gaseous BO2, name: boron dioxide by binary-encounter-Bethe (BEB) theory on Hartree-Fock orbitals with an ωB97M-V threshold (remark: not checked against measurements) → electron-impact TICS at 15 eV 0.0779 Å², electron-impact TICS at 20 eV 0.546 Å², electron-impact TICS at 30 eV 1.78 Å², electron-impact TICS at 50 eV 3.05 Å², electron-impact TICS at 70 eV 3.54 Å², electron-impact TICS at 100 eV 3.72 Å²
bare (010) surface of NiSi (space group Pnma, b < a and b < c), C atom (in C5MoO5; bonded to O and Mo; one of 5 alike) of reacted Mo(CO)6 (split into C5MoO5 (on Ni and Si) and CO (on Ni)), coverage 0.89 per nm² by r2SCAN+rVV10 (remark: the thin slab distorts; the surface is metastable, as it has a lower form; other products may be lower) → d_C-O 1.15 Å, d_C-Mo 2.05 Å, height above the topmost non-hydrogen atom of the adsorbate-free surface 2.7 Å
wurtzite BeO (space group P6$_{3}$mc), B$_{O}$ center by DD-RSH-CAM (remark: this charge state isn't settled) → nearest-neighbour B–Be distance, charge state -1 1.77 Å, displacement of B from the lattice site in charge state -1 0.01 Å, nearest-neighbour B–Be distance, charge state -2 1.74 Å, displacement of B from the lattice site in charge state -2 0.07 Å, nearest-neighbour B–Be distance, charge state -3 1.70 Å, displacement of B from the lattice site in charge state -3 0.22 Å
amorphous indium-gallium oxide (1:1 In:Ga), O atom (bonded to 3 Ga; 2.65 Å from the defect) at an O vacancy holding one H (charge +1; as H on metal; the missing O was bonded to 2 In and 2 Ga; nearest metals In at 2.2 Å, Ga at 2.4 Å, Ga at 2.4 Å, In at 2.8 Å and Ga at 3.4 Å) by HSE06 on r2SCAN geometries (remark: such values missed their lab check; a learned potential made the glass) → oxygen-17 quadrupolar coupling C_Q 4.53 MHz